r2SCAN predicts that an atomically thin sheet of monoclinic hafnium zirconium tin sulfide Hf2Zr2SnS10 (C2/m, monoclinic) (1 layer) (remark: doubtful: it includes the strain energy of another functional's geometry) has a formation energy of -1.52 eV/atom.

SevenNet-l3i5+D3(BJ) (machine-learned potential) predicts that a neutral I vacancy in La2PbI2 (P-3m1) (35-atom cell, from the pure elements) has a formation energy of 3.24 eV.

vdW-DF2 predicts that the (010) surface of ScIn3S6 (P21/m) (3.8 Å film) has a calculated smallest direct gap of 1.563 eV.

PBEsol predicts that hexagonal intermetallic ZrCu3(0001) surface (P6_3/mmc, hexagonal) (10.4 Å film) has a calculated band gap of 0.00 eV.